Simulation summary

When InSc$_2$N$_3$ in I4/mmm is calculated with r²SCAN, the lattice constant a is 3.223 Å, the lattice constant c is 13.75 Å, the density is 5.738 g/cm³, the mean distance to the nearest neighbour is 2.237 Å, the shortest distance from Sc to its first shell of neighbours is 2.216 Å and the longest distance from Sc to its first shell of neighbours is 2.308 Å.

When Zn$_2$CdMgS$_4$ in P3m1 ((0001)-plane biaxial strain: -0.5%) is calculated with GGA-PBEsol, the lattice constant a is 3.891 Å, the lattice constant c is 12.96 Å, the density is 3.865 g/cm³, the mean distance to the nearest neighbour is 2.371 Å, the shortest distance from S to its first shell of neighbours is 2.316 Å and the longest distance from S to its first shell of neighbours is 2.510 Å.

We ran GGA-PBEsol on Cs2Au2Br3Cl3 in Fmm2 and found that its lattice constant a is 10.71 Å, its lattice constant b is 10.92 Å, its lattice constant c is 10.67 Å, its density is 5.353 g/cm³ and its mean distance to the nearest neighbour is 2.656 Å.

When NbTaLi$_2$O$_6$ in R3 is calculated with GGA-PBE, the lattice constant a is 5.189 Å, the lattice constant c is 13.96 Å, the density is 5.873 g/cm³, the mean distance to the nearest neighbour is 1.940 Å, the shortest distance from O to its first shell of neighbours is 1.901 Å and the longest distance from O to its first shell of neighbours is 2.310 Å.

We ran GGA-PBEsol on HfSnSi2O8 in Pm (+1% biaxial strain in the (001) plane) and found that its lattice constant a is 4.492 Å, its lattice constant b is 2.995 Å, its lattice constant c is 9.016 Å, its density is 6.590 g/cm³, its mean distance to the nearest neighbour is 1.864 Å and its shortest distance from Si to its first shell of neighbours is 1.755 Å.

We ran GGA-PBE on TiHf$_2$N$_3$ in P$\bar{3}$m1 ((0001)-plane biaxial strain: +4.5%) and found that its lattice constant a is 3.302 Å, its lattice constant c is 7.412 Å, its density is 10.61 g/cm³, its mean distance to the nearest neighbour is 2.257 Å, its longest distance from N to its first shell of neighbours is 2.320 Å and its strain normal to the (0001) plane is -3.182 %.

When SnCdCu$_2$O$_4$ in P$\bar{3}$m1 (under an applied pressure of 5 GPa) is calculated with GGA-PBEsol, the lattice constant a is 3.327 Å, the lattice constant c is 11.45 Å, the density is 6.386 g/cm³, the mean distance to the nearest neighbour is 1.878 Å, the shortest distance from Cu to its first shell of neighbours is 1.737 Å and the longest distance from Cu to its first shell of neighbours is 1.836 Å.

We ran GGA-PBE on PdRuSi$_4$ in R$\bar{3}$m ((0001)-plane biaxial strain: +1%) and found that its lattice constant a is 3.932 Å, its lattice constant c is 42.38 Å, its density is 5.615 g/cm³, its mean distance to the nearest neighbour is 2.447 Å, its shortest distance from Si to its first shell of neighbours is 2.397 Å and its longest distance from Si to its first shell of neighbours is 2.725 Å.